Simulation summary

According to r2SCAN+rVV10 with HSE06 band edges, a P63/mmc zirconium(10-11) contact to R-3m sodium azide (01-12) (remark: this method failed a lab check: a barrier's change between two metals on one substrate) has a Schottky barrier to the conduction band of 1.79 eV and a Schottky barrier to the valence band of 3.44 eV. According to r2SCAN+rVV10 with HSE06 band edges, a P-6m2 niobium nitride (10-10) contact to Pmc21 AlInN2(010) [wurtzite (10-10)] (remark: this method failed a lab check: a barrier's change between two metals on one substrate) has a Schottky barrier to the conduction band of 0.04 eV and a Schottky barrier to the valence band of 2.48 eV. At the r2SCAN with HSE06 band edges level, In2AsP(001) contacted by BeCu (remark: this method failed its lab check) shows a Schottky barrier to the conduction band of 0.15 eV and a Schottky barrier to the valence band of 0.60 eV. At the r2SCAN with HSE06 band edges level, gallium nitride (10-10) contacted by ZrIr2 (remark: this method failed its lab check) shows a Schottky barrier to the conduction band of 1.00 eV and a Schottky barrier to the valence band of 2.15 eV. At the r2SCAN with HSE06 band edges level, 3C-SiC(001) contacted by Ti2Cu3 (remark: this method failed its lab check) shows a Schottky barrier to the conduction band of -0.25 eV and a Schottky barrier to the valence band of 2.47 eV. At the r2SCAN+rVV10 with HSE06 band edges level, a Fm-3m platinum(100) contact to Fm-3m silver bromide (100) (remark: this method failed a lab check: a barrier's change between two metals on one substrate) shows a Schottky barrier to the conduction band of 1.32 eV and a Schottky barrier to the valence band of 0.63 eV. According to r2SCAN with HSE06 band edges, ZrSi on Si(111), with segregated Be (remark: this method failed its lab check) has a Schottky barrier to the conduction band of 0.07 eV and a Schottky barrier to the valence band of 1.04 eV. According to r2SCAN with HSE06 band edges, zinc oxide (0001) contacted by scandium trialuminide (remark: this method failed its lab check) has a Schottky barrier to the conduction band of -0.62 eV and a Schottky barrier to the valence band of 3.12 eV. According to r2SCAN with HSE06 band edges, PtSn4 on CdZnTe2(110) (remark: this method failed its lab check) has a Schottky barrier to the conduction band of 0.70 eV and a Schottky barrier to the valence band of 0.78 eV. According to r2SCAN+rVV10 with HSE06 band edges, Fm-3m HfC(100) on F-43m BeS(100) (remark: this method failed a lab check: a barrier's change between two metals on one substrate) has a Schottky barrier to the conduction band of 2.75 eV and a Schottky barrier to the valence band of 1.33 eV. At the r2SCAN+rVV10 with HSE06 band edges level, the nickel(001)–β-gallia-type gallium oxide (100) interface shows a Schottky barrier to the conduction band of 0.53 eV. Measurements on Ni on Ga2O3 (β) find a Schottky barrier for electrons of 1.1 eV (298 K, Ni/Au contact, ideality factor 1.08). At the r2SCAN+rVV10 with HSE06 band edges level, a P63/mmc osmium(0001) contact to R-3c alumina(0001) (remark: this method failed a lab check: a barrier's change between two metals on one substrate) shows a Schottky barrier to the conduction band of 3.57 eV and a Schottky barrier to the valence band of 4.63 eV. According to r2SCAN with hybrid band edges, amorphous MgZrO3 on 4H-SiC (remark: a learned potential made the glass; this method failed a lab check: barrier for electrons) has a CBO (MgZrO3 relative to 4H-SiC) of 0.453 eV. At the r2SCAN with hybrid band edges level, a 4H-SiC channel with an a-La0.9Si0.1O1.55 dielectric (remark: a learned potential made the glass; this method failed a lab check: barrier for electrons) shows a CBO (La0.9Si0.1O1.55 relative to 4H-SiC) of 0.414 eV. At the r2SCAN+rVV10 with HSE06 band edges level, the iridium(111)/1L phosphorene junction (remark: the sheet didn't stay whole; this method failed a lab check: a barrier's change between two contacts, against spectra) shows a Schottky barrier to the conduction band of 0.372 eV and a Schottky barrier to the valence band of 1.145 eV. At the r2SCAN+rVV10 with HSE06 band edges level, an I41/amd tin(101) contact to F-43m boron phosphide (110) (remark: this method failed a lab check: a barrier's change between two metals on one substrate) shows a Schottky barrier to the conduction band of 1.43 eV and a Schottky barrier to the valence band of 0.52 eV.